Simulation summary

BaZnO2 in P3121; r²SCAN, of the electrons alone, at long wavelengths; birefringence 0.011; refractive index 1.968
MgIn2O4 in P4122; r²SCAN, of the electrons alone, at long wavelengths; birefringence 0.002; refractive index 2.004
barium tellurite (BaTeO₃) in P2₁/m; HSE06, of the electrons alone, at long wavelengths; birefringence 0.139; refractive index 1.857
yttrium scandium oxide Y₃ScO₆ in R-3; r²SCAN, of the electrons alone, at long wavelengths; birefringence 0.020; refractive index 1.964
murdochite-type Ni6MnO8 in Fm-3m; HSE06, on the structure from r²SCAN+U, of the electrons alone, at long wavelengths; birefringence 0.000; refractive index 2.237
hexagonal lanthanum(III) oxide; r²SCAN, of the electrons alone, at long wavelengths; birefringence 0.028; refractive index 2.110 [lab value: refractive index = 1.89 (at 2000 nm)]
Hf₃O₈Si in I-42m; HSE06, of the electrons alone, at long wavelengths; birefringence 0.051; refractive index 2.033
zirconium tin oxide ZrSnO₄ in Cmmm; r²SCAN, of the electrons alone, at long wavelengths; birefringence 0.148; refractive index 2.078